Cl at the (20-21)[1-210] symmetric tilt grain boundary in hcp Ru, substituting for Ru, 1.39 solute atoms per nm²
functional: DFT (r2SCAN)
shortest Cl-Ru distance: 2.28 Å
Bader charge of the Cl solute: -0.50 e
expansion normal to the boundary, relative to the clean one: 0.01 Å